- BaCuBSe3 (space group C2/m): r²SCAN (remark: doubtful) direction-averaged hole mass mh (harmonic mean) 0.745 m₀
- Nb₂SnSrO₈ (space group C2/m): HSE12s (remark: doubtful) direction-averaged hole mass mh (harmonic mean) 1.619 m₀
- Ba5V4O15 (space group P-3m1): r²SCAN+D3(BJ) direction-averaged hole mass mh (harmonic mean) 1.331 m₀
- ScRbTe₂ (space group R3̄m): GGA-PBEsol direction-averaged hole mass mh (harmonic mean) 0.267 m₀, shear modulus (VRH average) 19.29 GPa, Young's modulus E in the Hill approximation 48.38 GPa, C11 59.10 GPa, C12 17.16 GPa